DFT results

[HSE12s] V3In (Pm-3n): mean density of states in a window of roughly ±0.2 eV centred on EF = 0.332 states/eV per atom, spin polarisation in the vicinity of the Fermi level = 16.18 %, max. atomic spin moment ms = 1.869 μB
[HSE06] Ag2LaNi3 (Cmmm): V/N = 17 A^3/atom